First-principles data

Mo3TlTe3 in P63/m
functional: DFT-PBE
a-axis lattice constant: 9.745 Å
c-axis lattice parameter: 4.609 Å
crystallographic density Dx: 7.665 g cm⁻³
average nearest-neighbour interatomic distance: 2.877 Å
minimum interatomic distance: 2.656 Å
experiment: a = 9.44, c = 4.59 Å